DFT results

r2SCAN's bands fitted to HSE06's (with spin-orbit coupling) gives Zn₁₁SiSb₁₀ (space group P1) (temperature: 600, bands: hse06, carriers: holes, doping: 19) a band gap of the bands used, in HSE06 with spin-orbit coupling of 0.39 eV.
hybrid DFT (HSE06) predicts that Sr₃NiO₄ (space group Pmmm) has a frequency of the strongest Raman line in HSE06 of 563 cm⁻¹, a scattering efficiency of the strongest Raman line above 50 cm⁻¹ in HSE06 of 88.1 10⁻⁹ per cm and steradian, a scattering efficiency of all the Raman lines above 50 cm⁻¹, longitudinal ones aside, in HSE06 of 128.7 10⁻⁹ per cm and steradian, a share of the strongest Raman line in the spectrum's area, in HSE06 of 68 % and a highest vibration at Γ, without the longitudinal shift, in HSE06 of 584 cm⁻¹.
DFT (r2SCAN) predicts that Ba₃Hf₄Ta₄O₂₁ (space group P3c1) (temperature: 300) has a share of the heat-carrying phonons' scattering that is by four-phonon collisions at 300 K by the Boltzmann equation in r2SCAN of 19.2 % and a free path beyond which half of the heat is carried at 300 K by the Boltzmann equation in r2SCAN of 2.8 nm.
r2SCAN, from the Fermi surface predicts that Hf₂ReB₂ (space group P4/mbm) has a mean plasma frequency of 3.97 eV.
r2SCAN+rVV10 predicts that HgS (space group C2/c) (temperature: 300) has a lattice thermal conductivity along c at 300 K by the Boltzmann equation in r2SCAN of 2.67 W/(m K).
hybrid DFT (HSE06) predicts that SrZnGaSi5As2 (space group P-3m1) (temperature: 300) has a lattice thermal conductivity along c at 300 K by the Boltzmann equation in HSE06 of 2.61 W/(m K).
B3LYP predicts that NaScTi₁₅O₃₂ (space group Pm) has a magnetic moment of 0.00 μB per atom.
DFT-PBEsol predicts that Be₁₂SiB₆ (space group Cm) (wavelength: 633, thickness: 10) has a least plasma energy over polarisations of 4.66 eV, a ratio of the second-greatest to the greatest of the three principal plasma energies of 0.98, a width of the clear window above the lowest plasmon of 0.00 eV, a reflectance at 633 nm of 41 %, a plasmonic quality −ε1/ε2 at 633 nm of 0.66 and a lightness L* of 45.
DFT (r2SCAN) gives Sc₆Sb₂TeI₆ (space group P-3m1) a magnetic moment of 0.00 μB per atom.
HSE06+D3 predicts that Ba₃Cu₂O₆ (space group Cmmm) has a formation energy of -1.75 eV per atom.
Boltzmann equation in the hybrid HSE06 predicts that NiTaO4 (space group I41md) (temperature: 300) (remark: without scattering by spins) has a mean lattice thermal conductivity at 300 K by the Boltzmann equation in HSE06 of 10.70 W/(m K), a lattice thermal conductivity in its worst direction at 300 K by the Boltzmann equation in HSE06 of 9.44 W/(m K) and a ratio of the best direction's lattice thermal conductivity to the worst's at 300 K by the Boltzmann equation in HSE06 of 1.40.
DFT (r2SCAN) predicts that Pd5Cu2In2 (space group P42/mnm) has a formation energy of -0.37 eV per atom.